Crystal	Symmetry	experiment	Functional	Remark	Result
RbMgSn	C2/m	-	HSE06	-	calculated bandgap 0.41 eV
CaYRh2In4	Amm2	-	r²SCAN	-	compression modulus 85 GPa
rocksalt CrN	Fm-3m	-	r²SCAN	-	average atomic basin volume of chromium from Bader analysis 7.6 Å³; average atomic basin volume of nitrogen from Bader analysis 10.2 Å³
Hf4ZnC2	Cmcm	-	r²SCAN	-	E_form -0.72 eV per atom
NbI4	Cmc21	-	r2SCAN+rVV10	-	volume 36.1 Å³ per atom
PdPtB	Pmn21	-	r²SCAN	-	average net Bader charge per Pd atom 0.00 e; average net Bader charge per Pt atom -0.34 e; average net Bader charge per B atom 0.35 e
ZnSc2VO6	P1	-	r2SCAN+U	-	effective mass of holes at an angle of 11° to [01−1] 9.5 m0; effective mass of holes at an angle of 16° to [111] 12 m0; m* of holes at 15° from the a-axis 45 m0
MgPt4CuGa2	R-3m	-	r²SCAN	-	orbital-resolved DOS at EF for Pt 5d (eV⁻¹ per Pt atom) 0.43; orbital-resolved DOS at EF for Cu 3d (eV⁻¹ per Cu atom) 0.13; orbital-resolved DOS at EF for Ga 4s (eV⁻¹ per Ga atom) 0.071; orbital-resolved DOS at EF for Ga 4p (eV⁻¹ per Ga atom) 0.38
C12H12N2OS	P21	-	r2SCAN+rVV10	-	density-of-states mass of conduction electrons 3.5 m0; 300 K effective density of conduction-band states NC 1.6e+20 per cm³; ΔE to next CB 0.00 eV; effective mass (holes) 40 m0; hole DOS effective mass 23 m0; 300 K effective density of valence-band states NV 2.8e+21 per cm³
C7H6ClN5Zn	P21/c	-	r2SCAN+rVV10	-	volume 11.6 Å³ per atom
LuNbO4	C2/m	-	r2SCAN shifted to the HSE06 gap	-	RI (long-wavelength limit) 1.97; high-frequency dielectric constant 3.89; refractive index n (λ = 589 nm) 2.01; Δn (long-wavelength limit) 0.058; 589 nm birefringence 0.062; Abbe coefficient 34
C2HN3PbS	Pbca	-	r2SCAN+rVV10	-	compression modulus 19 GPa
Pb2SnS3	Imm2	-	r2SCAN+rVV10	-	electron effective mass along b 0.13 m0; me* along a 0.16 m0; electron effective mass along c 0.20 m0
HoNiSi2	Cmcm	-	r²SCAN	-	free-carrier plasma frequency 4.73 eV; root-mean-square Fermi velocity 6.44 ×10⁵ m/s; resistivity–mean free path product (ρλ) 15.0 ×10⁻¹⁶ Ω m²; minimum plasma energy ħω_p 3.84 eV; largest principal value of ωp 5.15 eV; ρ0λ along the best axis 13.0 ×10⁻¹⁶ Ω m²
NpZn3As3	R-3	-	r2SCAN shifted to the HSE06 gap	-	refractive index at 589 nm (E ⊥ c) 3.78; refractive index at 589 nm for light polarized along c 3.93
OsSi	Pm-3m	OsSi (P213): band gap = 0.34 eV (direct)	HSE06	-	calculated bandgap 0.00 eV
Cu2CrSe4	I-42m	-	r2SCAN+rVV10	-	volume 21.8 Å³ per atom
Sc2CoGaC	P4/mmm	-	r²SCAN	metallic, and in good metals electrons carry most of the heat	ratio of bulk modulus to shear modulus 1.55; longitudinal sound velocity 6.65 km/s; shear sound velocity 3.92 km/s; average speed of sound 4.34 km/s; TD 522 K; minimum lattice thermal conductivity 1.3 W/(m K)
Y2IrSn6	Cmmm	-	r²SCAN	-	average imaginary part of the interband relative permittivity (800–2500 nm) 34
Zr4Rh12P	Im-3m	-	r²SCAN	-	average atomic basin volume of zirconium from Bader analysis 12.4 Å³; average atomic basin volume of rhodium from Bader analysis 16.6 Å³; average atomic basin volume of phosphorus from Bader analysis 9.8 Å³
Ba6As3N	R-3	-	r2SCAN+rVV10	-	average atomic basin volume of barium from Bader analysis 32.9 Å³; average atomic basin volume of arsenic from Bader analysis 53.1 Å³; average atomic basin volume of nitrogen from Bader analysis 22.9 Å³
Ca2LaAg2Ge2	R-3m	-	r²SCAN	metallic, and in good metals electrons carry most of the heat	ratio of bulk modulus to shear modulus 1.38; longitudinal sound velocity 4.13 km/s; shear sound velocity 2.51 km/s; average speed of sound 2.77 km/s; TD 284 K; minimum lattice thermal conductivity 0.60 W/(m K)
Fe2NiSi	I4/mmm	-	r²SCAN	-	NN Fe–Fe separation 2.43 Å; minimum Ni–Si interatomic distance 2.43 Å
GdCr2Si2	I4/mmm	-	r²SCAN	-	λ_dip (reflectance) 470 nm; reflectance at the dip 43 %